Computed values

InGaBi2 in P-4m2 by HSE06 -> DOS within ~0.2 eV of E$_{F}$ 0.039 states/eV per atom
NSc$_{2}$ in #166 by r2SCAN+rVV10 -> DOS within ~0.2 eV of E$_{F}$ 0.762 states/eV per atom
Pt2CuAl4 in P4/mmm by PBEsol -> E$_{form}$ -0.76 eV/atom
CdS$_{2}$Sn in #38 by r2SCAN+rVV10 -> E$_{form}$ -0.53 eV/atom
Ge$_{2}$SiTa$_{3}$Ti$_{3}$ in #189 by OFR2 -> volume 15.8 Å3/atom
CrMn2Si in Fm-3m, on the lattice of WMn2Si by PBEsol+SOC (remark: doubtful) -> magnetic moment 0.02 μB/atom
B$_{6}$Ge in #166 by PBEsol (remark: without LO-TO splitting) -> highest Γ-point phonon frequency 976 cm⁻¹
AgO$_{2}$Sr in #123 by PBEsol -> Θ$_{D}$ (elastic) 384.0 K
AuCuRb$_{2}$Se$_{2}$ in #12 by SevenNet-0 (machine-learned potential) (remark: without LO-TO splitting) -> highest Γ-point phonon frequency 260 cm⁻¹
NbO in Pm-3m, +1% uniaxial strain along [111] by WC -> DOS within ~0.2 eV of E$_{F}$ 0.381 states/eV per atom, elastic strain energy 1.107 meV atom⁻¹, tension-positive uniaxial stress 2.979 GPa
Co$_{4}$NiRu$_{3}$ in #21 by r2SCAN+rVV10 -> DOS within ~0.2 eV of E$_{F}$ 1.052 states/eV per atom, spin polarization near the Fermi level -13.27 %, maximum local spin moment 1.929 μ_B
In2Cu in C2/c by HSE12 -> DOS within ~0.2 eV of E$_{F}$ 0.271 states/eV per atom
BaMnGa2Ge in P4/mmm, +2.4% biaxial strain in the (100) plane by HSE06 (remark: without LO-TO splitting) -> highest Γ-point phonon frequency 325 cm⁻¹
Ta2Mn3Si in R-3m by SevenNet-l3i5 (machine-learned potential) (remark: without LO-TO splitting) -> highest Γ-point phonon frequency 438 cm⁻¹
InSn in P4/mmm, +1% uniaxial strain along [100] by r2SCAN -> DOS within ~0.2 eV of E$_{F}$ 0.489 states/eV per atom, mean Fermi velocity ⟨v$_{F}$⟩ 11.91 10⁵ m/s
Ga2AlPSb2 in I-4m2 by PET-MAD-S 1.6 (machine-learned potential) -> elastic tensor component C$_{44}$ 43.71 GPa, Poisson's ratio from the Hill-averaged bulk and shear moduli 0.251, calculated Vickers hardness (empirical relation) 5.093 GPa, longitudinal wave speed c$_{L}$ in a polycrystal 4.652 km s⁻¹, transverse elastic wave velocity in the polycrystal 2.680 km s⁻¹, Θ$_{D}$ (elastic) 299.1 K